## amorphous SiO2 surface carrying 4.1 × 10¹⁴ OH/cm², band of the Si-O stretch of O bonded to Mo and Si (mixed with the symmetric Mo-O stretch of O bonded to Mo and Si; the higher in wavenumber of 2 such; one mode per cell) at the reacting site before the step O-H* + (O)2MoCl3* → (O)3MoCl2* + HCl (earlier: MoCl5 binds at O-H and loses Cl as HCl, then the grafted group loses Cl as HCl to another O-H), cell area 1.5 nm²
DFT (PBEsol) results
remark: one small patch, and a learned potential made the glass
mean length of the stretching bonds: 1.659 Å